Calculated properties

When the Irᵢ defect in α-alumina (ground-state structure at each charge state q) is calculated with DD-r²SCAN (remark: the same atoms are lower as another defect; not checked against measurements), the transition level above valence band (+3/+2) is 5.31 eV, the pressure coefficient of the transition level's height above the valence band (+3/+2) is -5 meV/GPa and the pressure coefficient of the transition level's depth below the conduction band (+3/+2) is 55 meV/GPa. We ran HISS on the N_O defect in hafnium oxide (Pca2₁) (4-fold Hf-coordinated O site, mean distance 2.18 Å, total magnetic moment 1 μB for q = 0 and 0 μB for q = -1, metastable configuration for q = 0) (remark: this method missed its lab check) and found that its transition level above valence band (0/-1) is 2.22 eV and its transition level below conduction band (0/-1) is 4.75 eV.